First-principles data

With r2SCAN+rVV10, we obtain for a C atom (bonded to 3 H and N; one of 4 alike) of intact adsorbed Hf(NEtMe)4 on clean AlN(10-10) (surface coverage 0.59 nm⁻²) (remark: partly dissociated, with a bond stretched by over 18%; at best metastable, as a reacted form is lower) a d_min(C–H) of 1.08 angstrom, a largest bonded C–H distance of 1.12 angstrom, a r(C-N) of 1.47 angstrom and a vertical offset Δz from the highest non-H atom of the pre-adsorption surface of 2.2 angstrom.
Calculations on the reaction O-H* + BCl3 → O-BCl2* + HCl (first ligand exchange) on hydroxylated w-ZnO(10-10) (3.0 terminal OH, 3.0 bridging OH and 3.0 H2O per nm²) (1.34 nm² slab cell) with RPBE//r2SCAN+rVV10 (remark: r2SCAN+rVV10 missed its lab check on barriers; other bonds change too; the saddle covers only part of the step) yield an activation energy with respect to the adsorbed reactant of 0.45 eV and an energy of the transition state above the separated reactants of -0.15 eV.
With harmonic transition-state theory on RPBE//rev-vdW-DF2, we obtain for the reaction Ti(N(CH3)2)3(Cp)* → Ti(cyclo[CCHCHCHCH])(N(CH3)2)3* + H* on Si-terminated C54-TiSi2(111) precovered with 3.3 N(CH3)2 per nm² (simulation cell of 1.82 nm² in the surface plane) (remark: the barrier may be far too high, as the top wasn't joined to the reactant; no saddle, as the path falls straight to the products; may be too fast, as any rise to the separated fragments isn't counted; the reactant is unbound in this method, so this means little) a log10 of the forward rate constant in s⁻¹ at 200 °C of -12.3, a log10 of the forward rate constant in s⁻¹ at 300 °C of -8.0 and a log10 of the forward rate constant in s⁻¹ at 400 °C of -4.9.
With r2SCAN ΔSCF on r2SCAN+rVV10 geometries, we obtain for a B atom (bonded to 4 H, and to 3 Ru of the surface) of intact adsorbed BH3 on Ru(0001), with a full layer of H in fcc hollows (coverage 0.99 per nm²) (remark: not checked against measurements; a bond of the surface opens) a B 1s BE shift from B with 3 bonded H neighbors in BH3 vapor (WF of the adsorbate-free surface added) of -3.72 eV, an initial-state B 1s binding energy shift (vs. B bound to 3 H in gaseous BH3, work function of the adsorbate-free surface added) of 0.99 eV and a final-state (FS) term of the B 1s CLS (ref. B bound to 3 H in BH3 gas, adsorbate-free surface WF added) of -4.71 eV.
With PBEsol ΔSCF on r2SCAN+rVV10 geometries, we obtain for a C atom (bonded to 3 H and C; one of 6 alike) of intact adsorbed SiH2(NHtBu)2 on surface-fluorinated (-111)-oriented monoclinic HfO2 (fluorine areal density 18.3 nm⁻²) (surface coverage 0.76 nm⁻²) (remark: not checked against measurements; the surface is metastable, as it has a lower form; a bond of the surface opens) a core-level C 1s binding-energy shift (relative to C bonded to 3 H and C in gaseous SiH2(NHtBu)2) of -0.21 eV.
Calculations on a near-interface Si-O bond (regular, non-defective) in the SiO2/Si0.5Ge0.5(001) stack, Si0.5Ge0.5 strained to Si (0.6 Å into the Si0.5Ge0.5 from interface 1, total charge 0, reaction: Si-O + H2O → Si-OH + H-O) with r2SCAN + harmonic transition-state theory (remark: one path at one site in one model; only H's modes are counted; no tunnelling; not checked against measurements) yield a k_H/k_D for the forward reaction at 125 °C of 3.9, a k_H/k_D for the forward reaction at 400 °C of 2.5, a deuterium kinetic isotope effect (k_H/k_D) for the backward reaction at 125 °C of 3.5 and a deuterium kinetic isotope effect (k_H/k_D) for the backward reaction at 400 °C of 2.3.
With r2SCAN-D4/SMD//B3LYP-D4 with 12 explicit outer waters, we obtain for the reaction [Mn(H2O)6]³⁺ + H3SiO4⁻ ⇌ [Mn(H3SiO4)(H2O)5]²⁺ + H2O in aqueous solution (ligand, in any protonation state: silicate) (remark: the same calculation in ωB97M-V/SMD missed its lab check; the method's mean absolute error on like measurements is 2.9 log units) a log10 of the association constant at 25 °C of 11.2.
Calculations on the gas-phase insertion Ti(CH3)2Cp2 + SiCl2 → Ti(SiCl2CH3)(CH3)Cp2 with ωB97M-V//ωB97X-D3(BJ) (remark: this method missed its lab check on transition metals' reaction enthalpies) yield a ΔH_rxn at 298 K of -236.8 kJ/mol, a molar Gibbs energy change on reaction at 100 °C and a pressure of 1 bar of -165.2 kJ/mol, a molar Gibbs energy change on reaction at 200 °C and a pressure of 1 bar of -145.8 kJ/mol, a molar Gibbs energy change on reaction at 300 °C and a pressure of 1 bar of -126.5 kJ/mol and a molar Gibbs energy change on reaction at 400 °C and a pressure of 1 bar of -107.3 kJ/mol.
Calculations on a Sc–Ta defect pair (Sc_Hf–Ta_Hf) in HZO (HfZrO4) (Pc) (polar orthorhombic phase, Hf and Zr in alternate (001) planes, charge +1, spin 1/2, about C1 symmetry, nucleus: Sc with 7 O at 2.11 to 2.42 Å, part of the defect, 2.16 Å from the atom with the most spin) with r2SCAN on HSE06 geometries (remark: not checked against measurements) yield an eQV_zz/h at the ⁴⁵Sc nucleus of -13.5 MHz.
With harmonic transition-state theory on rev-vdW-DF2, we obtain for the surface reaction Al(CH3)2* + CuI* → Al(CH3)2I* + Cu* on an Al/Cu-terminated η2-CuAl(001) slab in the b < c < a axis setting (remark: this method missed its lab check on barriers) a log10 of the forward rate coefficient in s⁻¹ per surface site at 200 °C, for unit coverages of the reactants of 5.1, a log10 of the forward rate coefficient in s⁻¹ per surface site at 300 °C, for unit coverages of the reactants of 6.4, a log10 of the forward rate coefficient in s⁻¹ per surface site at 400 °C, for unit coverages of the reactants of 7.4 and a log10 of the reverse rate constant in s⁻¹ at 300 °C, per site at unit coverages of 9.0.
Calculations on an In atom (bonded to 6 O; 3.64 Å from the defect) at an O vacancy with one H 4.0 Å away (charge +1; as H on metal; the missing O was bonded to 1 In and 2 Zn; the metals nearest to the vacant site are Zn at 1.8 Å, In at 2.2 Å, Zn at 2.3 Å, In at 2.8 Å and Ga at 3.1 Å) in melt-quenched amorphous InGaZnO4 (quench rate 270 K/ps) with DFT (r2SCAN) (remark: such values missed their lab check, which had only other elements; a learned potential made the glass; includes a lasting rearrangement of the glass; the sign means little, as η is near 1) yield a C_Q (e²qQ/h) of ¹¹⁵In of -172 MHz and a quadrupolar asymmetry parameter η_Q of 0.96.
Calculations on AuAl2 (Fm-3m) (fluorite-type structure, in shear on (111) along [11-2], other stresses relaxed) with DFT (r2SCAN) yield a true shear stress τ at γ = 1.4% of 0.49 GPa, a true shear stress τ at γ = 3.5% of 1.32 GPa, a true shear stress τ at γ = 7% of 2.84 GPa, a true shear stress τ at γ = 10.5% of 4.50 GPa, a true shear stress τ at γ = 14% of 6.26 GPa and a true shear stress τ at γ = 17.5% of 8.14 GPa.
Calculations on a surface Zr atom (bonded to 6 O, and to N of the adsorbate; 1.5 Å below the adsorbate-free surface's top heavy atom) beside the adsorbed product of the step O-Zr(NMe2)3* → O-Zr(NMe2)(NMeCH2)* + HNMe2 (earlier: Zr(NMe2)4 binds at O-H and loses NMe2 as HNMe2) on hydroxylated m-ZrO2(-111) slab with 4.5 bridge-bonded OH per nm² of surface (surface coverage 0.75 nm⁻²) with r2SCAN on r2SCAN+rVV10 geometries (remark: the product may have lower forms) yield a Bader charge on Zr in the ground state of 2.63 e and a final-state Bader charge of Zr, including the core-hole charge of 2.66 e.
With LAK on r2SCAN geometries, we obtain for R3m-structured InGaZnO4 with 7.7×10²⁰ Y atoms per cubic centimeter in place of 6.25% of its Zn atoms (layered Ga/Zn ordering, periodically repeated neutral impurities, r2SCAN lattice of the pure host crystal, spin-orbit coupling not included) (remark: not checked against measurements) a folding-corrected band slope dE/dk at the Fermi surface relative to the undoped band's of 0.99, an unfolded spectral weight at the Fermi level of 98 %, a fraction of the band's weight on yttrium at the Fermi surface of 0.7 % and a host band weight on the substitution site before doping (at the Fermi surface) of 0.5 %.
Calculations on the reactant complex of the gas-phase abstraction Ta(CH3)3Cl2 + GeH3 → Ta(CH3)3Cl + GeH3Cl (doublet) with ωB97X-D3(BJ) yield an entropy change from the isolated reactants at 298 K and 1 bar of -156.1 J/(mol K), a Ta–Ge distance for the extra bond between the two reactants of 2.84 angstrom, an order of the additional tantalum-germanium bond between the two reacting species from Mayer analysis of 0.50, a sum of Hirshfeld atomic charges Σq over the fragment from reactant 1 of -0.10 e and an excess of spin-up over spin-down electrons on the first reactant's atoms of 0.51.
Calculations on subsurface interstitial Cl under the Ta(110) surface (1.6 Cl atoms/nm², most stable site up to 2.15 Å deep) with rev-vdW-DF2 (remark: this method missed its lab check on pure metals; a host atom moved far off its site) yield a Cl absorption energy relative to gas-phase HCl − ½ H2 (negative = exothermic) of 2.39 eV and a relative energy (on-surface chlorine taken as zero) of 4.91 eV.